Simulation summary

Calculations on rock-salt InN in Fm$\bar{3}$m with GFN1-xTB (tight binding) yield a G$_{Hill}$ of 71.52 GPa, an E$_{Hill}$ of 179.8 GPa, an elastic tensor component C$_{11}$ of 285.9 GPa, an elastic tensor component C$_{12}$ of 41.80 GPa, an elastic tensor component C$_{44}$ of 49.25 GPa and a polycrystalline Poisson's ratio ν (Hill average) of 0.257.

Calculations on trigonal TiTaCN in P3m1 with PET-OMAD-S (machine-learned potential) yield a G$_{Hill}$ of 154.9 GPa, an E$_{Hill}$ of 391.2 GPa, an elastic tensor component C$_{11}$ of 459.1 GPa, an elastic tensor component C$_{12}$ of 111.3 GPa, an elastic tensor component C$_{13}$ of 199.8 GPa and an elastic tensor component C$_{33}$ of 583.0 GPa.

With PBEsol, we obtain for orthorhombic FePI in Pmn2$_{1}$ a G$_{Hill}$ of 68.29 GPa, an E$_{Hill}$ of 167.9 GPa, a polycrystalline Poisson's ratio ν (Hill average) of 0.229, a longitudinal sound speed in the polycrystalline material of 5.389 km s⁻¹ and an isotropic aggregate V$_{S}$ of 3.193 km s⁻¹.

Calculations on NaCl-type ZnS with PBEsol yield a G$_{Hill}$ of 51.17 GPa, an E$_{Hill}$ of 131.2 GPa, an elastic tensor component C$_{11}$ of 162.7 GPa, an elastic tensor component C$_{12}$ of 68.87 GPa and an elastic tensor component C$_{44}$ of 54.20 GPa. Experimentally, ZnS (zincblende, F-43m) has a Young's modulus of 75 GPa. Experimentally, ZnS (β, F-43m) has a shear modulus of 31.2 GPa.

Calculations on Ba3ZrHf2O9 in P4/mmm with SevenNet-0 (machine-learned potential) yield a G$_{Hill}$ of 94.39 GPa, an E$_{Hill}$ of 236.4 GPa, a polycrystalline Poisson's ratio ν (Hill average) of 0.252, a longitudinal sound speed in the polycrystalline material of 6.204 km s⁻¹, an isotropic aggregate V$_{S}$ of 3.572 km s⁻¹ and a Debye temperature Θ$_{D}$ from the average sound velocity of 478.6 K.

With PBEsol, we obtain for tetragonal barium indium oxide (Ba$_{3}$In$_{2}$O$_{6}$) in I4/mmm a G$_{Hill}$ of 38.37 GPa, an E$_{Hill}$ of 102.0 GPa, an elastic tensor component C$_{11}$ of 142.6 GPa, an elastic tensor component C$_{12}$ of 108.6 GPa and an elastic tensor component C$_{13}$ of 60.16 GPa.

Calculations on tetragonal lanthanum iron gold silicide (La$_{2}$Fe$_{3}$AuSi$_{4}$) in P$\bar{4}$m2 with SevenNet-0 (machine-learned potential) (remark: not the ground state) yield a G$_{Hill}$ of 40.10 GPa, an E$_{Hill}$ of 107.4 GPa, an elastic tensor component C$_{11}$ of 180.7 GPa, an elastic tensor component C$_{12}$ of 85.92 GPa, an elastic tensor component C$_{13}$ of 88.76 GPa and an elastic tensor component C$_{33}$ of 130.1 GPa.

With MACE-MPA-0+D3(BJ) (machine-learned potential), we obtain for tetragonal magnesium aluminum niobium oxide (Mg$_{4}$AlNbO$_{8}$) in I$\bar{4}$ a G$_{Hill}$ of 26.24 GPa, an E$_{Hill}$ of 71.46 GPa, an elastic tensor component C$_{11}$ of 99.96 GPa, an elastic tensor component C$_{12}$ of 85.34 GPa, an elastic tensor component C$_{13}$ of 72.90 GPa and an elastic tensor component C$_{33}$ of 113.5 GPa.

With PET-OMat-S (machine-learned potential), we obtain for monoclinic palladium nickel germanide (PdNi$_{3}$Ge$_{4}$) in Pm a G$_{Hill}$ of 48.37 GPa and an E$_{Hill}$ of 129.0 GPa.

With SevenNet-0 (machine-learned potential), we obtain for tetragonal zirconium vanadium ruthenium silicide (ZrVRuSi$_{2}$) in I$\bar{4}$m2 a G$_{Hill}$ of 28.70 GPa, an E$_{Hill}$ of 81.76 GPa, an elastic tensor component C$_{11}$ of 183.4 GPa, an elastic tensor component C$_{12}$ of 175.9 GPa, an elastic tensor component C$_{13}$ of 162.1 GPa and an elastic tensor component C$_{33}$ of 270.4 GPa.

Calculations on ZrNb2CN2 in P-3m1 with MACE-MPA-0 (machine-learned potential) yield a G$_{Hill}$ of 110.8 GPa, an E$_{Hill}$ of 292.3 GPa, an elastic tensor component C$_{11}$ of 401.9 GPa, an elastic tensor component C$_{12}$ of 187.3 GPa, an elastic tensor component C$_{13}$ of 216.2 GPa and an elastic tensor component C$_{33}$ of 374.4 GPa.

Calculations on spinel Sc$_{2}$ZnO$_{4}$ with MACE-MPA-0 (machine-learned potential) yield a G$_{Hill}$ of 70.01 GPa, an E$_{Hill}$ of 183.0 GPa, an elastic tensor component C$_{11}$ of 224.4 GPa, an elastic tensor component C$_{12}$ of 124.6 GPa, an elastic tensor component C$_{44}$ of 87.82 GPa and a polycrystalline Poisson's ratio ν (Hill average) of 0.307.

Calculations on rhombohedral Al$_{2}$Ga$_{2}$N$_{3}$As in R3m with MACE-MPA-0 (machine-learned potential) yield a G$_{Hill}$ of 54.49 GPa, an E$_{Hill}$ of 143.6 GPa, an elastic tensor component C$_{11}$ of 207.0 GPa, an elastic tensor component C$_{12}$ of 80.58 GPa, an elastic tensor component C$_{13}$ of 90.67 GPa and an elastic tensor component C$_{33}$ of 246.5 GPa.

With MACE-MPA-0+D3(BJ) (machine-learned potential), we obtain for monoclinic SnTiSi$_{2}$O$_{8}$ in C2 a G$_{Hill}$ of 7.88 GPa, an E$_{Hill}$ of 20.83 GPa, a polycrystalline Poisson's ratio ν (Hill average) of 0.321, a longitudinal sound speed in the polycrystalline material of 3.322 km s⁻¹, an isotropic aggregate V$_{S}$ of 1.704 km s⁻¹ and a Debye temperature Θ$_{D}$ from the average sound velocity of 217.3 K.

With Stillinger-Weber (force field), we obtain for tetragonal ordered CdS$_{0.5}$Te$_{0.5}$ in P$\bar{4}$m2 a G$_{Hill}$ of 26.37 GPa, an E$_{Hill}$ of 67.05 GPa, an elastic tensor component C$_{11}$ of 79.16 GPa, an elastic tensor component C$_{12}$ of 27.32 GPa, an elastic tensor component C$_{13}$ of 36.77 GPa and an elastic tensor component C$_{33}$ of 81.43 GPa.

Calculations on cubic CaCsBr$_{3}$ with CHGNet 0.3.0 (machine-learned potential) yield a G$_{Hill}$ of 5.69 GPa, an E$_{Hill}$ of 15.43 GPa, an elastic tensor component C$_{11}$ of 35.27 GPa, an elastic tensor component C$_{12}$ of 9.02 GPa, an elastic tensor component C$_{44}$ of 3.00 GPa and a polycrystalline Poisson's ratio ν (Hill average) of 0.355.

With Stillinger-Weber (force field), we obtain for Cd3STe2 in P3m1 a G$_{Hill}$ of 24.13 GPa, an E$_{Hill}$ of 61.92 GPa, an elastic tensor component C$_{11}$ of 81.07 GPa, an elastic tensor component C$_{12}$ of 31.57 GPa, an elastic tensor component C$_{13}$ of 29.01 GPa and an elastic tensor component C$_{33}$ of 86.99 GPa.

With PET-MAD-S 1.6+D3(BJ) (machine-learned potential), we obtain for wurtzite AlAs in P6$_{3}$mc a G$_{Hill}$ of 39.91 GPa, an E$_{Hill}$ of 100.9 GPa, an elastic tensor component C$_{11}$ of 131.3 GPa, an elastic tensor component C$_{12}$ of 48.79 GPa, an elastic tensor component C$_{13}$ of 32.75 GPa and an elastic tensor component C$_{33}$ of 151.5 GPa. When AlAs (F-43m) is measured, the shear modulus is 42.4 GPa and the Young's modulus is 116 GPa.

With PBE+D3, we obtain for hexagonal cesium sulfide (Cs$_{2}$S) in P6$_{3}$/mmc (on the lattice of Cs2Se) a G$_{Hill}$ of 5.63 GPa, an E$_{Hill}$ of 14.45 GPa, an elastic tensor component C$_{11}$ of 20.12 GPa, an elastic tensor component C$_{12}$ of 14.73 GPa and an elastic tensor component C$_{13}$ of 4.40 GPa.

With PBE, we obtain for rhombohedral magnesium gallium oxide (MgGa$_{2}$O$_{4}$) in R3m a G$_{Hill}$ of 78.09 GPa, an E$_{Hill}$ of 201.8 GPa, an energy relative to the Imma phase of 20.49 meV/atom, a polycrystalline Poisson's ratio ν (Hill average) of 0.292 and a longitudinal sound speed in the polycrystalline material of 7.247 km s⁻¹.

With PBE+D3(BJ), we obtain for tetragonal Bi$_{2}$O$_{2}$Se in I4/mmm a G$_{Hill}$ of 35.10 GPa, an E$_{Hill}$ of 92.30 GPa, an elastic tensor component C$_{11}$ of 158.6 GPa, an elastic tensor component C$_{12}$ of 73.18 GPa and an elastic tensor component C$_{13}$ of 43.47 GPa. Experimentally, Bi2O2Se (I4/mmm) has a Young's modulus of 59.9 GPa.

Calculations on orthorhombic AgNaH$_{2}$O$_{2}$ in P2$_{1}$2$_{1}$2 with PBEsol yield a G$_{Hill}$ of 11.88 GPa, an E$_{Hill}$ of 30.89 GPa, a polycrystalline Poisson's ratio ν (Hill average) of 0.300, a longitudinal sound speed in the polycrystalline material of 3.115 km s⁻¹ and an isotropic aggregate V$_{S}$ of 1.665 km s⁻¹.

With SevenNet-0 (machine-learned potential), we obtain for rhombohedral Cd$_{2}$Ge$_{2}$N$_{3}$Cl$_{3}$ in R3 a G$_{Hill}$ of 19.65 GPa, an E$_{Hill}$ of 53.15 GPa, an elastic tensor component C$_{11}$ of 159.1 GPa, an elastic tensor component C$_{12}$ of 84.17 GPa, an elastic tensor component C$_{13}$ of 18.01 GPa and an elastic tensor component C$_{33}$ of 66.04 GPa.

Calculations on trigonal barium chloride (BaCl$_{2}$) in P$\bar{3}$m1 with PBE+D3(BJ) yield a G$_{Hill}$ of 6.00 GPa, an E$_{Hill}$ of 15.87 GPa, an energy relative to the Pnma phase of 142.1 meV/atom and a polycrystalline Poisson's ratio ν (Hill average) of 0.322.